Calculated properties

HSE06 on r2SCAN geometries gives a Ga atom (bonded to 4 O; 3.41 Å from the defect) at an O vacancy holding one H (charge +1; as H on metal; the missing O was bonded to 3 In and 1 Ga; nearest metals Ga at 1.9 Å, In at 2.2 Å, In at 2.4 Å, In at 2.5 Å and Ga at 3.4 Å) in a-In–Ga–Zn–O with cation ratio In:Ga:Zn = 2:1:2 (remark: such values missed their lab check; a learned potential made the glass) a quadrupole coupling C_Q of ⁷¹Ga of -23.0 MHz.

r²SCAN gives polar orthorhombic (Pca21) HfO2 with La on 6.25% of the cation sites and compensating vacancies on 1.56% of the O sites ((001) film at -3% biaxial strain, one quasi-random Hf30La2O63 cell, single domain, axis 1 the long one and 3 along the polarization as counted from fluorite) (remark: not checked against measurements) an elastic constant C44 of 93 GPa, an elastic constant C55 of 95 GPa and an elastic constant C66 of 140 GPa.

RPBE//r2SCAN+rVV10 predicts that the etch step (*Si)(*SiH)2SiH + H2O(g) + H2O(g) → (*Si)(*SiH)SiH(OH) + *SiH2 + H2O(g) (H2O breaking the Si-Si chain bond, with a second H2O as the proton's relay) on Si(110) with a single hydrogen atom chemisorbed on each first-layer silicon atom (cell area 1.25 nm²) (remark: r2SCAN+rVV10 missed its lab check on barriers; a lower path may exist) has an activation barrier (from the adsorbed state) of 2.37 eV, a transition-state energy (relative to the separated reactants) of 2.28 eV and a reverse barrier (from the adsorbed products) of 1.58 eV.

r2SCAN on r2SCAN+rVV10 geometries gives a surface Mo atom (bonded to H and 10 Mo, and to C and Si of the adsorbate; 0.1 Å above the adsorbate-free surface's top heavy atom; one of 2 alike) beside the adsorbed product of the step SiHMe3 → SiMe3* + H* on clean Mo(110) surface (at a coverage of 0.89/nm²) (remark: the product may have lower forms) a Bader charge of Mo (ground state) of 0.12 e and a Bader charge of Mo (with the core hole, counting its charge) of -0.32 e.